The (101̄0) surface plane of NbNi₂ intermetallic (space group P6₃/mmc, no. 194) (4.1 Å film) was studied in r²SCAN, where its work function φ equals 4.14 eV.